Computed values

When Hf2Ni9Ga (P4/mmm) is calculated with DFT (r2SCAN), the net spin moment is 0.05 Bohr magnetons per atom.

We ran hybrid DFT (HSE06) on tetragonal Ba2PaSbS6 (#123) and found that its computed band-gap energy is 0.00 eV.

We ran DFT (r2SCAN) on Li3PaTi4O12 (Im-3) and found that its ΔE(VB1–VB2) is 0.00 eV.

When monoclinic Na4Ti5O12 (#12) is calculated with hybrid DFT (HSE06), the computed band-gap energy is 4.57 eV.

We ran DFT (r2SCAN) on monoclinic Hf4CN2 (#12) and found that its density of states at the Fermi level is 0.25 per eV per atom.

We ran DFT (r2SCAN) on orthorhombic Ca2MgSn5 (#55) and found that its ε_2^inter(0.5 eV) is 164, its ε_2^inter(0.75 eV) is 94, its ε_2^inter(1 eV) is 65, its ε_2^inter(1.25 eV) is 47, its ε_2^inter(1.5 eV) is 34 and its ε_2^inter(2 eV) is 17.

We ran DFT (r2SCAN) on orthorhombic RuS2 (#58) and found that its EFG V_zz (Ru) is 4.56 ×10²¹ V/m², its quadrupole asymmetry parameter for ruthenium is 0.81, its magnitude of C_Q(Ru) is 50.8 MHz, its highest Ru NQR frequency is 13.9 MHz, its EFG V_zz (S) is 15.6 ×10²¹ V/m² and its quadrupole asymmetry parameter for sulfur is 0.18.

We ran GW (G₀W₀@r2SCAN) on monoclinic InAl2P3 (#9) and found that its computed direct band gap is 2.77 eV, its quasiparticle weight at the valence band maximum is 0.77, its renormalisation factor Z at the conduction-band minimum is 0.80, its computed E_gap with SO coupling is 2.57 eV and its computed direct gap E_g,dir with spin-orbit coupling included is 2.77 eV.

When triclinic Cu3Fe4(PO4)6 (#2) is calculated with r2SCAN+U, the elastic stiffness constant C11 is 302 GPa, the elastic stiffness constant C12 is 85.3 GPa, the elastic stiffness constant C13 is 68.2 GPa, the elastic stiffness constant C22 is 205 GPa, the elastic stiffness constant C23 is 72.2 GPa and the elastic stiffness constant C33 is 163 GPa.

When tetragonal ordered Nb2W0.5Mo2.5 (#123) is calculated with DFT (r2SCAN), the mean atoms-in-molecules (AIM) charge on Nb is 0.59 e, the mean atoms-in-molecules (AIM) charge on W is -0.13 e and the mean atoms-in-molecules (AIM) charge on Mo is -0.45 e.

We ran r2SCAN+rVV10 on BiIn3S4 (Cc) and found that its effective hole mass along a direction 9° from the a axis is 1.2 mₑ, its effective hole mass along a direction tilted 9° from the normal to the a–b plane is 1.6 mₑ and its effective mass of holes in the b direction is 2.8 mₑ.

We ran DFT (r2SCAN) on tetragonal Tl2PuF6 (#136) and found that its DOS effective mass m_d* of the conduction band is 30 mₑ, its effective conduction band density of states (300 K) is 4.1e+21 cm⁻³, its spacing of the two lowest conduction bands in the spin channel of the CBM is 0.00 eV, its energy separation to the opposite-spin conduction band minimum is 0.95 eV, its m_h is 25 mₑ and its m_h* (DOS) is 19 mₑ.

We ran DFT (r2SCAN) on orthorhombic Ti5Sn (#65) and found that its elastic stiffness constant C11 is 152 GPa, its elastic stiffness constant C12 is 76.8 GPa, its elastic stiffness constant C13 is 108 GPa, its elastic stiffness constant C22 is 187 GPa, its elastic stiffness constant C23 is 73.3 GPa and its elastic stiffness constant C33 is 149 GPa.

We ran DFT (r2SCAN) on tetragonal Ca2La2Rh (#123) and found that its volume-normalised absorption cross-section of a small spherical particle in water over 400–700 nm is 30 μm²/μm³ and its volume-normalised absorption cross-section of a small spherical particle in water over 700–1350 nm is 6.7 μm²/μm³.

We ran DFT (r2SCAN) on DyCuGe (P63mc) and found that its 4p-projected electron count per Ge site in the occupied bands is 3.4 and its Ge 4p-band center vs. E_F (occupied states) is -2.91 eV.

We ran DFT (r2SCAN) on hexagonal BaPtS3 (#194) and found that its shortest Pt–S bond length is 2.40 Å and its shortest Ba–S bond length is 3.34 Å.